When CrB-type YGe is calculated with PBE, the net moment is 0.0 μB per atom. We ran r2SCAN on TiPtBe$_{2}$ (Fm$\bar{3}$m, No. 225) (remark: the magnetic order is undecided) and found that its net moment is 0.0 μB per atom.